Computed values

At the DFT (PBEsol) level, Zr5GaGe2 (I4/mcm) shows a formation energy of -0.7 eV/atom.